DFT results

Calculations on the (001) surface of Cr3C [Pnma] (8.9 Å film) with PBEsol yield a surface energy of 3.29 J/m². Calculations on LaAuN(100) surface [No. 129] (film 9.1 angstroms in thickness) with PBEsol yield a surface energy of 1.35 J/m². With BEEF-vdW, we obtain for Zr$_{3}$NbC$_{2}$N$_{2}$(11$\bar{2}$0) surface [No. 166] (film 8.1 angstroms in thickness) (remark: doubtful: it includes the strain energy of another functional's geometry) a surface energy of 2.93 J/m². Calculations on the (010) surface of HfZrCoSi2 [C2/m] (3.8 Å film) with r²SCAN yield a surface energy of 2.51 J/m². With r²SCAN, we obtain for neptunium nitride(001) surface [No. 225] (film 4.8 angstroms in thickness) (remark: doubtful: it includes the strain energy of another functional's geometry) a surface energy of 1.03 J/m². With HSE06, we obtain for the (110) surface of CdPo [F-43m] (7.1 Å film) (remark: doubtful: it includes the strain energy of another functional's geometry) a surface energy of 0.19 J/m². With PBEsol, we obtain for Ag$_{4}$Al$_{5}$(100) surface [No. 139] (film 17.1 angstroms in thickness) a surface energy of 1.00 J/m². With MACE-MPA-0 (machine-learned potential), we obtain for IrRhNi$_{2}$Al$_{4}$(11$\bar{2}$0) surface [No. 166] (film 6.2 angstroms in thickness) a surface energy of 1.51 J/m². Calculations on Ge$_{3}$Se$_{4}$(010) surface [No. 12] (film 9.3 angstroms in thickness) with r2SCAN+SOC (remark: doubtful: it includes the strain energy of another functional's geometry) yield a surface energy of 0.30 J/m². With PBEsol, we obtain for Y$_{2}$NiIn(110) surface [No. 123] (film 12.0 angstroms in thickness) a surface energy of 1.07 J/m². With r2SCAN+D3(BJ)-ATM, we obtain for AgInTiS$_{3}$(010) surface [No. 63] (film 22.7 angstroms in thickness) (remark: doubtful: the k-mesh, or the interpolation on it, may be too coarse) a surface energy of 0.59 J/m². Calculations on Rh$_{2}$CoCu$_{2}$Al$_{5}$(010) surface [No. 38] (film 6.3 angstroms in thickness) with MACE-MPA-0 (machine-learned potential) yield a surface energy of 1.47 J/m². Calculations on TiVO$_{4}$(110) surface [No. 51] (film 4.0 angstroms in thickness) with HSE06 (remark: doubtful: it includes the strain energy of another functional's geometry) yield a surface energy of 1.46 J/m². With r²SCAN, we obtain for HfPtGe(001) surface [No. 62] (film 19.1 angstroms in thickness) a surface energy of 2.15 J/m². Calculations on SrPSe$_{3}$(110) surface [No. 14] (film 9.2 angstroms in thickness) with HSE12 (remark: doubtful: it includes the strain energy of another functional's geometry) yield a surface energy of 0.54 J/m². Calculations on the (100) surface of SrCo2GeP [I4mm] (5.7 Å film) with PBEsol yield a surface energy of 1.54 J/m². Calculations on Ruddlesden-Popper strontium orthotitanate(100) surface (film 7.7 angstroms in thickness) with r2SCAN+SOC yield a surface energy of 1.11 J/m². Calculations on Ti$_{5}$In$_{4}$Al(101) surface [No. 123] (film 8.7 angstroms in thickness) with HSE06 (remark: doubtful: it includes the strain energy of another functional's geometry) yield a surface energy of 1.73 J/m². With r2SCAN+SOC, we obtain for Sc$_{2}$PdAu(110) surface [No. 123] (film 4.7 angstroms in thickness) a surface energy of 1.22 J/m². With PBEsol, we obtain for the (0001) surface of PtNi2Cu3 [R-3m] (12.5 Å film) a surface energy of 1.67 J/m². With r²SCAN, we obtain for calcium hexafluorotitanate(110) surface [No. 225] (film 11.6 angstroms in thickness) a surface energy of 0.57 J/m². Calculations on In$_{2}$GaPSb$_{2}$(11$\bar{2}$0) surface [No. 156] (film 8.7 angstroms in thickness) with PBEsol yield a surface energy of 0.47 J/m². Calculations on Ca$_{2}$Pd$_{6}$Sn(0001) surface [No. 164] (film 17.9 angstroms in thickness) with PET-MAD-S 1.6 (machine-learned potential) yield a surface energy of 1.07 J/m². With SOGGA, we obtain for SrPtAl$_{2}$(11$\bar{2}$0) surface [No. 166] (film 10.8 angstroms in thickness) (remark: doubtful: it includes the strain energy of another functional's geometry) a surface energy of 1.31 J/m². With r2SCAN+D3(BJ)+SOC, we obtain for TaIrZn$_{2}$(100) surface [No. 119] (film 4.2 angstroms in thickness) a surface energy of 2.30 J/m². Calculations on the (100) surface of Sc2Ti2Sn2O [I4/mmm] (6.2 Å film) with HSE06 (remark: doubtful: it includes the strain energy of another functional's geometry) yield a surface energy of 1.41 J/m². With HSE06, we obtain for Cd$_{3}$Hg$_{2}$Se$_{2}$Te$_{3}$(010) surface [No. 8] (film 4.5 angstroms in thickness) a surface energy of 0.15 J/m². With r2SCAN+D4, we obtain for Sr$_{2}$CN$_{2}$F$_{2}$(11$\bar{2}$0) surface [No. 164] (film 10.0 angstroms in thickness) a surface energy of 0.67 J/m². Calculations on NiCu(001) surface [No. 141] (film 5.2 angstroms in thickness) with PET-OMat-S (machine-learned potential) yield a surface energy of 2.08 J/m². Calculations on BaSr$_{3}$Zn$_{2}$(110) surface [No. 99] (film 8.3 angstroms in thickness) with HSE06 (remark: doubtful: it includes the strain energy of another functional's geometry) yield a surface energy of 0.43 J/m². Calculations on YRhZn(10$\bar{1}$0) surface [No. 189] (film 18.3 angstroms in thickness) with LDA (remark: doubtful: it includes the strain energy of another functional's geometry) yield a surface energy of 1.59 J/m². With r²SCAN, we obtain for the (100) surface of VPd [Pnma] (13.8 Å film) a surface energy of 1.42 J/m².